DFT-HSE06 run on MoW₂RuCN (Imm2) finished: volume = 12 Å³/atom